Compound & Space group & Case & Method & Remark & Electronic DOS in a window of about ±0.4 eV centered on the Fermi energy [states/eV per atom] \\
\hline
orthorhombic PdAu14In & Amm2, No. 38 & neutral Au vacancy (V_Au) (site 4 of 7), cell size N_atoms = 32 & r2SCAN+D3(BJ)-ATM+SOC & - & 0.288 \\
triclinic Nb3WO6 & P1, No. 1 & neutral O vacancy (V_O) (site 1 of 2), cell size N_atoms = 30 & HSEsol & doubtful: the cells may differ in a second way, such as a distortion that only some of them made, so their differences needn't come from the stated change & 0.260 \\
hexagonal Y7Rh3 & P6_3mc, No. 186 & Zr-for-Y substitution (Zr_Y) (site 1 of 3), on 1 of 28 sublattice sites & DFT-HSE06 & - & 0.888 \\
V-phase Sc2AlSi2 & - & Tl-for-Al substitution (Tl_Al), on 1 of 6 sublattice sites & HSE12 & - & 0.260 \\